Simulation summary

According to r2SCAN+rVV10 shifted to the HSE06 gap, Cs2K3NiAs2 [P63/mmc] has a theoretical onset above band gap of 0.17 eV, an onset of direct absorption at 10 per μm of 1.55 eV, a direct absorption at 589 nm of 11 per μm and an efficiency of an ideal solar cell 0.5 μm thick by direct absorption of 20.3 %.
At the r2SCAN shifted to the HSE06 gap level, Cu2Se [P43212] shows a refractive index at long wavelengths of 3.51, an electronic permittivity of 12.3, a refractive index at 589 nm of 4.40, a birefringence at long wavelengths of 0.074, a birefringence at 589 nm of 0.045 and an onset of direct absorption at 1 per μm of 1.52 eV. As measured, Cu2Se (α, Fm-3m) has an electronic permittivity of 11.6.
According to r2SCAN+rVV10 shifted to the HSE06 gap, C9H13ClN2O2 [P-1] has a theoretical onset above band gap of 0.11 eV, an onset of direct absorption at 10 per μm of 2.75 eV, a direct absorption at 589 nm of 0.00 per μm and an efficiency of an ideal solar cell 0.5 μm thick by direct absorption of 5.9 %.
At the r²SCAN level, AlRh2 [Cmcm] shows a reflectance (450 nm) of 57 %, a reflectance (550 nm) of 61 %, a reflectance (633 nm) of 66 % and a reflectance (650 nm) of 66 %.